First-principles data

Task: estimate the SevenNet-l3i5 (machine-learned potential) result for a neutral vacant Pt site (Vac(Pt)) in YPtPdIn [P-3m1] (32-atom cell, chemical potentials of the pure elements).
Answer: formation energy 1.60 eV

Task: estimate the PET-MAD-S 1.6 (machine-learned potential) result for a neutral vacant As site (Vac(As)) (site 2 of 7) in In3GaAl3As7 [Imm2] (28-atom cell, chemical potentials of the pure elements).
Answer: formation energy 3.98 eV

Q: What does PET-OMat-S (machine-learned potential) give for a neutral vacant Ti site (Vac(Ti)) (site 1 of 3) in Ti5C3P2 [R-3m] (40-atom cell, chemical potentials of the pure elements)?
A: The formation energy is 7.04 eV.

Q: What does DFT-r2SCAN give for a neutral native P interstitial (P(i)) in Ba3Cu4P4 [P-3m1] (33-atom cell, chemical potentials of the pure elements)?
A: The formation energy is 0.26 eV.

Q: What does DFT-r2SCAN give for a neutral vacant Sn site (Vac(Sn)) (site 2 of 4) in MgLa2Sn9 [P4/mmm] (24-atom cell, chemical potentials of the pure elements)?
A: The formation energy is 0.80 eV.

Task: estimate the PET-OMAD-S (machine-learned potential) result for a neutral native Sb interstitial (Sb(i)) in In4Al2P5Sb [P1] (48-atom cell, chemical potentials of the pure elements).
Answer: formation energy 3.20 eV

Task: estimate the rev-vdW-DF2 result for a neutral Se vacancy in TlCuSe [P4/nmm] (24-atom cell, from the pure elements).
Answer: formation energy 1.60 eV

Q: What does r2SCAN+SOC give for a neutral native Zr interstitial (Zr(i)) in Sc4ZrO [P-1] (36-atom cell, chemical potentials of the pure elements) (remark: doubtful: it includes the strain energy of another functional's geometry)?
A: The formation energy is 2.30 eV.

Q: What does DFT-r2SCAN give for a neutral P-on-As antisite (site 4 of 4) in InGa6P3As4 [P1] (28-atom cell, from the pure elements)?
A: The formation energy is -0.10 eV.

Q: What does DFT-HSE06 give for neutral Se on the Zr site (Se(Zr)) in WC-type ZrSe [P-6m2] (54-site supercell, μ_Se at the Se-rich limit) (remark: doubtful: it includes the strain energy of another functional's geometry)?
A: The formation energy is 1.61 eV.

Task: estimate the r2SCAN+SOC result for neutral H in an interstitial position (H(i)) in Nb2WMoSi8 [Cmm2] (36-atom cell, chemical potentials of the pure elements) (remark: doubtful: it includes the strain energy of another functional's geometry).
Answer: formation energy 0.49 eV

Task: estimate the DFT-HSE06 result for neutral H in an interstitial position (H(i)) in RbMnP [P4/nmm] (24-atom cell, chemical potentials of the pure elements) (remark: doubtful: it includes the strain energy of another functional's geometry).
Answer: formation energy 0.00 eV

Task: estimate the DFT-r2SCAN result for a neutral vacant Nb site (Vac(Nb)) (site 3 of 4) in ordered Ta0.25Nb0.75P [P1] (32-atom cell, chemical potentials of the pure elements).
Answer: formation energy 4.79 eV

Task: estimate the DFT-r2SCAN result for neutral N in an interstitial position (N(i)) in Pt5CuP [P4/mmm] (28-atom cell, chemical potentials of the pure elements).
Answer: formation energy 2.10 eV

Q: What does DFT-HSE06 give for a neutral Au-on-La antisite (next to 7 Pt) in La4Pt3Au [Pmm2] (32-atom cell, from the pure elements) (remark: doubtful: it includes the strain energy of another functional's geometry)?
A: The formation energy is 1.73 eV.

Task: estimate the DFT-HSE06 result for a neutral O vacancy (next to 1 Ta and 2 V) in VTaO4 [P2/c] (24-atom cell, from the pure elements).
Answer: formation energy 6.25 eV

Q: What does DFT (LDA) give for a neutral vacant Zn site (Vac(Zn)) in ZnAl [P4/nmm] (32-site supercell, μ_Zn at the Zn-rich limit) (remark: doubtful: it includes the strain energy of another functional's geometry)?
A: The formation energy is 0.60 eV.

Task: estimate the SCAN result for neutral Sn on the Hf site (Sn(Hf)) in HfSnO4 [P-42_1m] (24-atom cell, chemical potentials of the pure elements) (remark: doubtful: it includes the strain energy of another functional's geometry).
Answer: formation energy 5.70 eV

Task: estimate the HSE06+D3(BJ) result for a neutral vacant I site (Vac(I)) in Ca2PbI6 [P-31m] (27-atom cell, chemical potentials of the pure elements) (remark: doubtful: it includes the strain energy of another functional's geometry).
Answer: formation energy 3.73 eV

Task: estimate the SG4 result for neutral Li in an interstitial position (Li(i)) in Al3P2As [Pm] (48-atom cell, chemical potentials of the pure elements) (remark: doubtful: the k-mesh, or the interpolation on it, may be too coarse).
Answer: formation energy -0.08 eV

Task: estimate the vdW-DF3-opt2 result for neutral Ar in an interstitial position (Ar(i)) in CsNa2Bi [R-3m] (32-atom cell, chemical potentials of the pure elements) (remark: doubtful: it includes the strain energy of another functional's geometry).
Answer: formation energy 0.38 eV

Task: estimate the DFT-HSE06 result for a neutral vacant Cu site (Vac(Cu)) (site 1 of 4) in RhPt2Cu8 [C2/m] (33-atom cell, chemical potentials of the pure elements) (remark: doubtful: it includes the strain energy of another functional's geometry).
Answer: formation energy 1.30 eV

Task: estimate the AM05 result for a neutral vacant Rh site (Vac(Rh)) (site 3 of 3) in Ca2Rh4Sn3Sb [P-4m2] (30-atom cell, chemical potentials of the pure elements) (remark: doubtful: it includes the strain energy of another functional's geometry).
Answer: formation energy 1.03 eV

Task: estimate the DFT (LDA) result for neutral Ir on the Y site (Ir(Y)) in CaYIr4 [F-43m] (24-atom cell, chemical potentials of the pure elements) (remark: doubtful: it includes the strain energy of another functional's geometry).
Answer: formation energy 5.26 eV

Task: estimate the BEEF-vdW result for a neutral C vacancy (site 3 of 3) in Ti3C2O [C2/m] (36-atom cell, from the pure elements) (remark: doubtful: it includes the strain energy of another functional's geometry).
Answer: formation energy 1.84 eV

Q: What does DFT-HSE06 give for neutral Pt on the Mn site (Pt(Mn)) in MnPt4Pd3 [I4/mmm] (32-atom cell, chemical potentials of the pure elements) (remark: doubtful: it includes the strain energy of another functional's geometry)?
A: The formation energy is 2.19 eV.

Q: What does PET-OMAD-S (machine-learned potential) give for a neutral vacant Nb site (Vac(Nb)) in HfNbSeTe3 [Pm] (24-atom cell, chemical potentials of the pure elements) (remark: doubtful: it includes the strain energy of another functional's geometry)?
A: The formation energy is 2.81 eV.

Task: estimate the DFT-HSE06 result for a neutral vacant S site (Vac(S)) (site 8 of 8) in a sheet of HfZr2TiS8 (36-atom cell, chemical potentials of the pure elements) (remark: doubtful: it includes the strain energy of another functional's geometry).
Answer: formation energy 2.56 eV

Q: What does r2SCAN+rVV10 give for a neutral vacant Hf site (Vac(Hf)) (15-fold site) in Hf5IrNi2 [Fmmm] (32-atom cell, chemical potentials of the pure elements)?
A: The formation energy is 2.90 eV.

Task: estimate the DFT (LDA) result for a neutral vacant Li site (Vac(Li)) in K2LiSb [Cmcm] (32-atom cell, chemical potentials of the pure elements) (remark: doubtful: it includes the strain energy of another functional's geometry).
Answer: formation energy 1.52 eV

Q: What does DFT-r2SCAN give for a neutral native Al interstitial (Al(i)) in In3AlP2As2 [P3m1] (32-atom cell, chemical potentials of the pure elements)?
A: The formation energy is 2.57 eV.

Q: What does DFT-r2SCAN give for a neutral vacant Pd site (Vac(Pd)) (14-fold site) in Zr3Pd2Zn [P4mm] (24-atom cell, chemical potentials of the pure elements)?
A: The formation energy is 2.16 eV.